Simulation summary

Hf0.5Zr0.5O2 (orthorhombic, (100) orientation) on SiO2 (amorphous), Zr atom (bonded to 6 O at 2.09 to 2.29 Å; 2.1 Å from the defect's centre; 4.1 Å into the orthorhombic Hf0.5Zr0.5O2 from the interface) at an O vacancy (charge 0; 3.0 Å into the orthorhombic Hf0.5Zr0.5O2 from the interface) in a stack | r2SCAN ΔSCF on HSE06 geometries (remark: atoms' shifts narrowly missed their lab check; one small model of the interface; the alloy is an ordered stand-in) | Zr 3d core-level binding-energy shift relative to the mean line inside the defect-free orthorhombic Hf0.5Zr0.5O2 -0.55 eV
monoclinic ZrO2 (P21/c), Ag on Zr's site, charge -3, atom: Zr with 7 O at 1.93 to 2.33 Å, 3.9 Å from the defect | PBEsol ΔSCF on r2SCAN geometries (remark: such values missed their lab check, which had only other elements) | Zr 3d XPS chemical shift relative to the defect-free host -0.86 eV